Within r²SCAN, Ba3O9Rh2Y (P-3m1) is found to have a Curie point temperature of 326 K, a magnetic transition temperature (MFA) of 609 K, a paramagnetic Curie temperature θp of 609 K and an energy span of the magnon dispersion of 485 meV.
Cr2MoV (Fm-3m) was studied in r²SCAN, where its Curie point temperature equals 1310 K, its magnetic transition temperature (MFA) equals 1760 K, its paramagnetic Curie temperature θp equals -1850 K and its energy span of the magnon dispersion equals 998 meV.
MnO12P4 (P2_1/c) was studied in r²SCAN+U, where its Curie point temperature equals 15 K, its magnetic transition temperature (MFA) equals 24 K, its paramagnetic Curie temperature θp equals 24 K, its energy span of the magnon dispersion equals 8.1 meV, its spin wave stiffness D equals 17 meV Å² and its exchange stiffness equals 0.10 pJ/m.
O4TiV (Cm) was studied in r²SCAN+U, where its Curie point temperature equals 32 K, its magnetic transition temperature (MFA) equals 43 K, its paramagnetic Curie temperature θp equals 43 K, its energy span of the magnon dispersion equals 33 meV, its spin wave stiffness D equals 67 meV Å² and its exchange stiffness equals 0.40 pJ/m.